Computed values

gaseous GeH2(PMe3), name: dihydrido(trimethylphosphine)germanium by ωB97M-V//ωB97X-D3(BJ) (remark: the ion is at best metastable) -> Ge 4p contribution to the orbital occupied by the extra electron in the fragmented anion 99 %, excess-electron orbital RMS radius, dissociated anion 2.0 Å